Calculated properties

rVV10 gives Sn2PtS3Se3 [#156] (+2.4% strain along [0001], no Poisson relaxation) (remark: doubtful: the gap is so narrow that the bands may be crossed or inverted) a theoretical smallest direct gap of 0.902 eV.
B3PW91 gives ordered Rb0.6Li0.4I [#71] a theoretical smallest direct gap of 4.896 eV.